First-principles data

## a-InGaZnO4 (cooling rate 3 K/ps), metal with a share of the trapped electrons at an O vacancy holding one H (charge -1; with two electrons trapped on metals)
HSE06 on r²SCAN geometries results
remark: such values missed their lab check; a learned potential made the glass; most sites may ionize in a larger cell; most sites are probably less stable than at charge +1
magnitude of the ⁶⁷Zn quadrupole coupling constant C_Q, averaged over 9 sites where the metal is Zn: 22.3 MHz
minimum absolute nuclear quadrupole coupling constant C_Q of zinc-67 among 9 sites where that atom is zinc: 14.5 MHz
unsigned ⁶⁷Zn QCC (C_Q), max. over 9 Zn sites: 30.8 MHz
variability (1 SD) in the magnitude of the ⁶⁷Zn QCC (C_Q) across 9 Zn-occupied sites: 5.1 MHz

## indium zinc oxide (amorphous, 1 In per 2 Zn), nearest metal to an H on metal at an O vacancy holding two H (charge 0)
DFT-r2SCAN results
remark: such values missed their lab check; a learned potential made the glass; some sites include a lasting rearrangement of the glass
magnitude of the ⁶⁷Zn quadrupole coupling constant C_Q, averaged over 13 sites where the metal is Zn: 18.0 MHz
minimum absolute nuclear quadrupole coupling constant C_Q of zinc-67 among 13 sites where that atom is zinc: 8.2 MHz
unsigned ⁶⁷Zn QCC (C_Q), max. over 13 Zn sites: 29.1 MHz
variability (1 SD) in the magnitude of the ⁶⁷Zn QCC (C_Q) across 13 Zn-occupied sites: 5.5 MHz
mean magnitude of the nuclear quadrupole coupling constant C_Q of ⁶⁷Zn over the 9 sites bonded to 3 O and 1 H: 18.7 MHz
mean magnitude of the nuclear quadrupole coupling constant C_Q of ⁶⁷Zn over the 3 sites bonded to 4 O and 1 H: 16.6 MHz